{"formula": "hexagonal AuNdSb", "sg": "P63/mmc, #194", "xc": "DFT (r2SCAN)", "electrons per atom (filled shells, Nd 5d)": 2.2, "band centre from the Fermi level (filled shells, Nd 5d) [eV]": -3.10, "electrons per atom (filled shells, Au 5d)": 9.6, "band centre from the Fermi level (filled shells, Au 5d) [eV]": -5.45, "electrons per atom (filled shells, Sb 5s)": 1.6, "band centre from the Fermi level (filled shells, Sb 5s) [eV]": -10.29}
{"formula": "monoclinic C3CsN3Se3", "sg": "C2/c, #15", "xc": "r2SCAN+rVV10", "hole mass (at 10° from a) [m_e]": 1.2, "hole mass (at 10° from the normal to the ab plane) [m_e]": 5.0}
{"formula": "orthorhombic Ga2O9Y4", "sg": "Pbcn, #60", "xc": "DFT (r2SCAN)", "electron density of states mass [m_e]": 0.45, "effective density of conduction states at 300 K [per cm³]": 7.5e+18, "distance to the next conduction band [eV]": 0.72, "hole mass [m_e]": 4.3, "hole density of states mass [m_e]": 8.3, "effective density of valence states at 300 K [per cm³]": 6e+20}
{"formula": "hexagonal C2Hf4InTe", "sg": "P-6m2, #187", "xc": "DFT (r2SCAN)", "mean interband ε2 from 800 to 2500 nm": 33}